Crystal, Space group, Theory, Calculated energy band gap [eV]
Cu₂GaAlSe₂S₂, "C2, no. 5", r2SCAN+rVV10, 1.4
Ga₂AlGe₃As₃O₁₈, "P312, no. 149", r2SCAN+rVV10, 2.9